First-principles data

- Ba3ZrTi2O9 [Cmm2], neutral Ba vacancy (site 2 of 2), 30-atom cell, from the pure elements: r2SCAN (remark: doubtful: it includes the strain energy of another functional's geometry) ΔE_f 9.60 eV
- NiAs-type SnCu, neutral Sn-on-Cu antisite defect, Cu-rich environment, 32 atoms per supercell: r2SCAN (remark: doubtful) ΔE_f 1.42 eV
- CsAlO2 [Fd-3m], neutral missing O atom, 32-atom host supercell, chemical potentials taken from the elemental phases: PBE ΔE_f 6.23 eV
- demicheleite-(Cl) (BiSCl), neutral Cl self-interstitial, 24-atom host supercell, chemical potentials taken from the elemental phases: PBE+D3(BJ) ΔE_f 1.50 eV
- ordered Cd0.5Hg0.5Te [P3m1], neutral missing Te atom (next to 3 Cd and 1 Hg), 36-atom host supercell, chemical potentials taken from the elemental phases: PBEsol (remark: doubtful) ΔE_f 1.82 eV
- Hf2TiSiO8 [Cmm2], neutral missing O atom (site 2 of 4), 24-atom host supercell, chemical potentials taken from the elemental phases: BLYP (remark: doubtful: it includes the strain energy of another functional's geometry) ΔE_f 5.77 eV
- Li3BS3 [Pnma], neutral missing Li atom (site 2 of 2), 28-atom host supercell, chemical potentials taken from the elemental phases: r2SCAN+D3(BJ) (remark: doubtful: it includes the strain energy of another functional's geometry) ΔE_f 3.78 eV
- ordered Zr1.5Hf1.5N4 [Imm2], neutral missing Hf atom (6-fold site), 28-atom host supercell, chemical potentials taken from the elemental phases: r2SCAN (remark: doubtful) ΔE_f 12.01 eV
- SnSi5C6 [P3m1], neutral Si-on-C antisite defect (site 5 of 6), 36-atom host supercell, chemical potentials taken from the elemental phases: revPBE (remark: doubtful: it includes the strain energy of another functional's geometry) ΔE_f 2.47 eV
- ordered Si0.5Sn0.5 [Cm], neutral Si-on-Sn antisite defect (site 3 of 5), Si-rich environment, 30 atoms per supercell: MACE-MPA-0 (machine-learned potential) ΔE_f 0.35 eV
- Hf2Sn2S3Se5 [Pm], neutral missing Se atom (site 4 of 5), 24-atom host supercell, chemical potentials taken from the elemental phases: r2SCAN (remark: doubtful: it includes the strain energy of another functional's geometry) ΔE_f 1.97 eV
- ScZnInO4 [R3m], neutral Sc vacancy, 28-atom cell, from the pure elements: PBE (remark: doubtful: it includes the strain energy of another functional's geometry) ΔE_f 12.27 eV